Computed values

## InGaZnO4 (amorphous, low density, 4.75 g/cm³), O atom (bonded to 1 In, 1 Ga and 1 Zn at 1.86 to 2.08 Å), defect-free, quenched sample 8
r2SCAN with semicore states results
remark: such values missed their lab check; a learned potential made the glass
quadrupole coupling C_Q of ¹⁷O: 6.10 MHz